Calculated properties

When B on C's site in 4H-SiC (P63mc) (4H polytype, quasi-cubic (k) C site, charge -1, no free-carrier scattering, 1e20 defects/cm³, averaged over directions) is calculated with PBEsol (partly with r2SCAN force constants) + T-matrix and Boltzmann transport (remark: the same calculation in r2SCAN missed its lab check on dopants that give free carriers; the defect's scattering is probably a little low; the change in the bonds probably reaches beyond the atoms calculated), the lattice thermal conductivity at 300 K (with only the defect's force-constant change) is 386 W/(m K).
We ran HSE06 on tetragonal (P42/nmc) ZrO2 with Sm on 18.8% of the cation sites and compensating vacancies on 4.69% of the O sites (stress-free, one quasi-random Zr26Sm6O61 cell) (remark: not checked against measurements; the tetragonal cell is distorted, and is tetragonal only on average; the cell is held, and may deform if free; nearer to cubic than to tetragonal) and found that its mean optical permittivity is 4.55.
We ran LAK + Landauer transport on the Σ19 (116)[1-10] symmetric tilt grain boundary in fcc Ir (remark: the same calculation in r2SCAN missed its lab check; may include another fault beside the boundary; may depend on the cell's size) and found that its specific resistance is 0.672 fΩ m², its mean electron reflection probability is 57.5 % and its Landauer conductance per area is 0.8557 ×10¹⁵ S/m².
We ran HSE06 on r2SCAN geometries on ZnO:Sn (P63mc, [Sn] = 2.6×10²¹ cm⁻³, 6.25% of Zn sites) (non-SOC calculation, ordered array of neutral impurities, host at its undoped r2SCAN lattice constants) (remark: not checked against measurements; one dopant per cell can't show mixed charge states) and found that its number of free carriers per dopant in the host's bands is 0.00.
We ran r2SCAN+rVV10 on a free-standing (101) film of 6 cation layers cut from polar orthorhombic (Pmn21) HfO2 (indexed on a 3.4 × 5.1 × 3.8 Å cell, 1×2 cell, with 1 × (O²⁻ added on the positive face and O²⁻ taken off on the negative face) per 52 Å² cell) (remark: not checked against measurements; it may have no barrier to the lower form; only metastable) and found that its effective coordination number in cation layer 1 (counted from the polarization's positive face) is 5.0, its effective coordination number in cation layer 2 (counted from the polarization's positive face) is 6.6, its effective coordination number in cation layer 3 (counted from the polarization's positive face) is 6.7, its effective coordination number in cation layer 4 (counted from the polarization's positive face) is 6.6, its effective coordination number in cation layer 5 (counted from the polarization's positive face) is 6.5 and its effective coordination number in cation layer 6 (counted from the polarization's positive face) is 4.9.
When one Cd atom on free-standing monolayer 1H-WS2 with two S vacancies, one in each face and as close as they can be (where it lands) is calculated with r2SCAN+rVV10, the Bader charge of Cd is 0.05 e, the Hirshfeld moment of Cd is 0.00 μB, the net spin moment is 0 μB, the shortest Cd-S distance is 3.80 Å and the shortest Cd-W distance is 4.17 Å.
We ran PBE0-D3(BJ)/SMD//B3LYP-D4 on the aqueous cleavage of the Si-N bond of Si(OH)2-NH in the ring Si(OH)2NH(SiH2NH)2 (a cluster model of silicon nitride) by HF with H3O⁺ (with 3 extra water molecules treated explicitly, 1 mol L⁻¹ preassembled etchant, via an associative pathway) (remark: this method missed its lab check; ωB97M-V's Si-N barriers are far below those from measured etch rates) and found that its Gibbs energy barrier at 25 °C (largest rise from the reactants or any minimum reached first) is 25.2 kJ/mol and its log10 of the Eyring rate per bond in s⁻¹ (25 °C, 1 mol/L of preassociated etchant) is 8.4.
When W_Cu at the (111) extrinsic stacking fault in copper (Fm3̄m, cubic) is calculated with PBEsol on r2SCAN geometries (remark: not checked against measurements), the segregation energy (on the site nearest the fault plane, negative if bound) is -0.002 eV and the segregation energy (on the lowest site near the fault, negative if bound) is -0.009 eV.
When electron-impact cracking of RhBr(CO) gas to Rh(CO)⁺ + Br + 2e⁻ is calculated with CCSD(T)//ωB97X-D3(BJ) (remark: not checked against measurements), the thermochemical threshold energy at 0 K is 10.62 eV.
When a 3-atom Ru cluster on bare monoclinic ZrO2(-111) (lowest form found, unreacted with the surface) is calculated with r2SCAN+rVV10 (remark: this method missed its lab check; its magnetic state differs between methods), the energy per atom relative to the bulk metal is 2.95 eV and the binding energy per atom against free atoms (positive if bound) is 3.72 eV.
When interstitial Ti in Cu2O (Pn-3m) is calculated with HSE06 (remark: this charge state isn't settled), the distance from the Ti atom to its nearest neighbour, O (charge +3) is 1.99 Å and the distance from the Ti atom to its nearest neighbour, O (charge +2) is 1.80 Å.
When P on Si's site next to interstitial H in beta-Si3N4 (P63/m) (charge +1, spin 1/2, about C1 symmetry, nucleus: Si with 4 N at 1.72 to 1.78 Å, 2.7 Å from the atom with the most spin, mean of 2 alike) is calculated with r2SCAN on HSE06 geometries (remark: this charge is never the stable one; the isotropic part lacks core polarization), the isotropic ²⁹Si hyperfine coupling a is -3.22 MHz and the axial ²⁹Si hyperfine coupling b (A∥ = a + 2b) is -0.49 MHz.
When a nearest-neighbor Se(Si)–V(Si) pair in diamond cubic elemental silicon (Fd3̄m, cubic) (spin magnetic moments of 2 and 1 μB in charge states 0 and -1, respectively) is calculated with HISS (remark: the spin is unsure; such barriers missed their lab check, and real ones can be far lower), the classical capture barrier from the configuration-coordinate curves (electron capture at charge 0) is 0.02 eV, the Marcus capture barrier (electron capture at charge 0) is 0.03 eV and the Marcus capture barrier (hole capture at charge -1) is 1.82 eV.
We ran r2SCAN on an O atom (bonded to 4 Ga; 3.38 Å from the defect) at interstitial H (charge -1; as a hydroxyl; nearest metals Ga at 2.4 Å, Ga at 2.4 Å, Ga at 2.5 Å, Ga at 2.8 Å and Ga at 3.2 Å) in Ga₂O₃ in the amorphous state (remark: not checked against measurements; a learned potential made the glass; metals trap two of the electrons, and in HSE06 such forms are almost never as stable as charge +1; includes a lasting rearrangement of the glass; without the cell's charged background, about 0.2 eV higher per unit of positive charge; with the core hole its sign may differ) and found that its initial-state O 1s binding-energy shift (relative to its element's mean in the defect-free film) is -0.06 eV and its initial-state O 1s binding-energy shift (relative to the same atom without the defect) is -0.04 eV.
When MgO in the rock-salt structure with Be occupying 2 of the 16 Mg sites in the cell ((001) layer, ε_biaxial = +1%, one quasi-random configuration, SG P1, pseudocubic setting with a ≤ b) is calculated with PBEsol (remark: the same calculation in r2SCAN+rVV10 missed its lab check; r2SCAN+rVV10 missed a lab check of how strain shifts anatase's soft mode), the soft-mode frequency along a is 385 cm-1, the soft-mode frequency along b is 374 cm-1, the soft-mode frequency along c is 450 cm-1, the soft-mode share of the ionic permittivity along a is 0.12, the soft-mode share of the ionic permittivity along b is 0.25 and the soft-mode share of the ionic permittivity along c is 0.09.
We ran ωB97M-V/SMD//B3LYP-D4 on the aqueous cleavage of the Si-Si bond of SiH2(SiH3)-SiH3 (a cluster model of silicon) by HF2⁻ (3 further explicit waters, etchant at 1 mol/L, associative path) (remark: this method missed its lab check; rough, as its top isn't a saddle) and found that its Gibbs energy barrier at 25 °C (largest rise from the reactants or any minimum reached first) is 104.5 kJ/mol, its log10 of the Eyring rate per bond in s⁻¹ (25 °C, 1 mol/L of etchant) is -5.5 and its log10 of the second-order Eyring rate constant per bond in L mol⁻¹ s⁻¹ (25 °C, dilute limit) is -5.5.